DFT results

| formula | symmetry | theory | result |
|---|---|---|---|
| Al2 Ta1 V1 | P4/mmm | r2SCAN | density of states at the Fermi level with spin-orbit coupling 0.39 per eV per atom; E_coh (SOC) 5.12 eV/atom |
| Rh1 Sn3 Y3 | C2/m | r2SCAN | density of states at the Fermi level with spin-orbit coupling 0.58 per eV per atom |
| Cu1 Ir5 Y6 | Immm | r2SCAN | density of states at the Fermi level with spin-orbit coupling 0.42 per eV per atom; E_coh (SOC) 5.79 eV/atom |
| Pt4Cu7 | P-1 | r2SCAN | density of states at the Fermi level with spin-orbit coupling 0.47 per eV per atom; E_coh (SOC) 4.47 eV/atom |
| La1 Te2 Y1 | R-3m | r2SCAN+rVV10 | density of states at the Fermi level with spin-orbit coupling 0.60 per eV per atom |
| Rh5 Ti6 W1 | Cmmm | r2SCAN | density of states at the Fermi level with spin-orbit coupling 0.92 per eV per atom; E_coh (SOC) 5.85 eV/atom |
| C1 Ca1 Si2 W2 | P4/mmm | r2SCAN | density of states at the Fermi level with spin-orbit coupling 0.41 per eV per atom; E_coh (SOC) 5.94 eV/atom |
| Ge3 Pt4 Sr2 Zn1 | P-4m2 | r2SCAN | density of states at the Fermi level with spin-orbit coupling 0.50 per eV per atom |
| Hg1 Sn1 Sr1 | P63mc | r2SCAN | density of states at the Fermi level with spin-orbit coupling 0.08 per eV per atom |
| Ba1 Cu1 Ga5 Pt1 | Imm2 | r2SCAN | density of states at the Fermi level with spin-orbit coupling 0.34 per eV per atom |
| Co12Pt17 | I-43m | r2SCAN | density of states at the Fermi level with spin-orbit coupling 0.73 per eV per atom; E_coh (SOC) 5.00 eV/atom |
| Sr3Pd2Au2Sn4 | Immm | r2SCAN | density of states at the Fermi level with spin-orbit coupling 0.48 per eV per atom |